Simulation summary

[HSE06@PBE] Al2Ga2P2AsSb [Cm]: computed energy gap = 1.24 eV
[DFT-PBEsol] MgTe (magnesium telluride), (11-20)-oriented film, thickness ≈ 9 Å, S substituted for the outermost Te: computed energy gap = 2.70 eV
[hybrid DFT (HSE06)] In1 N3 Sc2, (001)-oriented film, approximately 10 Å thick, {110} in cubic notation: computed energy gap = 1.63 eV
[hybrid DFT (HSE06)] alpha-MgCl2 [R-3m], sheet, 2 layers: computed energy gap = 7.41 eV [lab value: bulk MgCl2 (R-3m): band gap = 9.2 eV]
[DFT-PBEsol] N3 Ti2 Zr1(10-10) surface [P-3m1], t_film = 5.3 Å: computed energy gap = 0.00 eV
[HSE06@PBE] ordered Ge0.5Si0.5O2 [I4_1md]: computed energy gap = 5.13 eV
[DFT-PBEsol] NbVO4 [I41md]: computed energy gap = 0.00 eV
[PBE+U] Ba3 O12 Pb1 Ti4 [I4mm]: computed energy gap = 2.44 eV
[r2SCAN+rVV10] Hf2SSeTe2 [Cm], sheet, 2 layers: computed energy gap = 0.00 eV
[optB88-vdW] In1 Sn1(010) surface [C2/m], t_film = 6.6 Å: computed energy gap = 0.00 eV [lab value: bulk In1 Sn1 (phase not stated): band gap = 0 eV (a metal, no gap)]
[HSE06@PBE] beta-germanium nitride(0001) surface [P6_3/m], t_film = 4.6 Å: computed energy gap = 1.55 eV
[DFT-PBEsol] CaC2-I [I4/mmm], (110) surface, 16.2 Å film: computed energy gap = 1.12 eV
[PW91] Hf1 Li2 N2(10-11) surface [P-3m1], t_film = 7.5 Å: computed energy gap = 0.92 eV
[DFT-PBE] Ge (germanium) [P6_3/mmc], (10-11)-oriented surface, t_film = 9.3 Å: computed energy gap = 0.00 eV
[DFT (LDA)] Hf2 Se6 Ti1 [C2/m], 2D sheet, 1 monolayer (remark: doubtful: the gap is so narrow that the bands may be crossed or inverted): computed energy gap = 0.04 eV
[DFT (LDA)] tetragonal hafnium oxide(100) surface, t_film = 19.5 Å: computed energy gap = 3.64 eV [lab value: HfO2 (phase not stated): band gap = 6.0 eV (gate dielectric)]